Calculated properties

crystal  symmetry  system  functional  remark  surface energy σ [J/m²]
LiSnBr3  R3c, no. 161  (11-20) slab, 7.2 Å thin film  r2SCAN  doubtful: it includes the strain energy of another functional's geometry  0.13
Th2Pd2In  P4/mbm, no. 127  (100) slab, 3.9 Å thin film  HSE06  doubtful: it includes the strain energy of another functional's geometry  1.52